Compound & Case & Theory & Remark & Result \\
\hline
Ir(111) with one fcc-bound O atom per four top-layer Ir atoms (2×2 periodicity) & C atom (bonded to H and 2 C, and to Ir of the surface) of intact adsorbed (1,3-cyclohexadiene)(methylcyclopentadienyl)iridium, θ = 0.98 nm⁻² & r²SCAN ΔSCF on r²SCAN+rVV10 geometries & not checked against measurements; partly dissociated, with a bond stretched by over 18%; a bond of the surface opens & core-level C 1s binding-energy shift (relative to C bonded to H, 2 C and Ir in gaseous Ir(MeCp)(chd), 1.42, 1.43 and 2.27 Å from its heavy neighbours, after adding the adsorbate-free surface's work function) -1.06 eV; initial-state part of the C 1s shift (relative to C bonded to H, 2 C and Ir in gaseous Ir(MeCp)(chd), 1.42, 1.43 and 2.27 Å from its heavy neighbours, after adding the adsorbate-free surface's work function) 1.24 eV; final-state (screening) part of the C 1s shift (relative to C bonded to H, 2 C and Ir in gaseous Ir(MeCp)(chd), 1.42, 1.43 and 2.27 Å from its heavy neighbours, after adding the adsorbate-free surface's work function) -2.30 eV \\
anatase (titanium dioxide) & F_O–Mg_Ti complex, charge 0, spin 1/2, about C2v symmetry, nucleus: O with 2 Ti at 2.07 Å and 1 Mg at 2.17 Å, with the most spin & DD-PBE0 on HSE06 geometries & this charge is never the stable one & ¹⁷O Fermi contact term -41.7 MHz; anisotropic part b of the ¹⁷O hyperfine interaction (A∥ = a_iso + 2b) -127 MHz; ¹⁷O C_Q -14.3 MHz; N↑ − N↓ in the atom's Voronoi cell 0.861 electrons \\
hcp-Ru STGB (10-12)[1-210] with Ar solute & solute concentration at the boundary of 1 atom/0.69 nm² & DFT-PBEsol & the same calculation in r2SCAN missed its lab check & lowest segregation energy, referenced to a substitutional site in bulk Ru (negative values favour segregation) -1.41 eV \\
amorphous Si2N2O terminated with 1.7 NH2, 3.4 OH and 3.4 NH groups per nm² & etch step (*N)(*O)2Si(NH2) + HF(g) → (*N)(*O)SiF(NH2) + *OH (HF breaking the Si-O back bond, with a neighbouring group of the surface as the proton's relay), Si site with initial bond lengths Si-O 1.63, 1.64 Å and Si-N 1.71, 1.72 Å, breaking the 1.63 Å bond, 1.18 nm² cell & r²SCAN+rVV10 & not checked against measurements; its edge-sharing tetrahedra may be unusually reactive; one patch of a glass that a learned potential made; one site of one small amorphous model; the surface is metastable, as it has a lower form & E_rxn (product minus isolated reactants) -0.34 eV \\